DFT results

When an anatase TiO2 supercell of 12 formula units with 1 Ti replaced by Zn and 1 O vacancy (lowest arrangement found, stress-free, space group Cm) is calculated with r2SCAN+rVV10 (remark: not checked against measurements), the min(a, b, c) is 3.726 Å, the intermediate unit-cell length is 3.805 Å, the max(a, b, c) is 9.807 Å, the formula-unit volume is 34.76 Å3 and the maximum atomic displacement from ideal positions is 0.92 Å.
When α-PbO2-type TiO2 with 1 Sr and 2 Ta both substituting for Ti per 8 formula units (lowest arrangement found, stress-free, space group C2) is calculated with r2SCAN+rVV10 (remark: not checked against measurements; the α-PbO2-type cell is partly reconstructed; the α-PbO2-type cell's phonons weren't tested), the min(a, b, c) is 4.656 Å, the intermediate unit-cell length is 5.045 Å, the max(a, b, c) is 5.543 Å, the formula-unit volume is 32.47 Å3 and the maximum atomic displacement from ideal positions is 0.84 Å.
We ran r2SCAN+rVV10 on α-PbO2-type TiO2 with 4 Al and 4 Ta both substituting for Ti per 8 formula units (lowest arrangement found, stress-free, space group P2/c) (remark: not checked against measurements; the α-PbO2-type cell's phonons weren't tested) and found that its min(a, b, c) is 4.515 Å, its intermediate unit-cell length is 4.874 Å, its max(a, b, c) is 5.439 Å, its formula-unit volume is 29.91 Å3 and its maximum atomic displacement from ideal positions is 0.09 Å.
When α-PbO2-type TiO2 with 2 W for Ti and 1 Ti vacancy in 8 formula units (lowest arrangement found, stress-free, space group P1) is calculated with r2SCAN+rVV10 (remark: not checked against measurements; the α-PbO2-type cell's phonons weren't tested), the min(a, b, c) is 4.565 Å, the intermediate unit-cell length is 4.917 Å, the max(a, b, c) is 5.602 Å, the formula-unit volume is 31.42 Å3 and the maximum atomic displacement from ideal positions is 0.22 Å.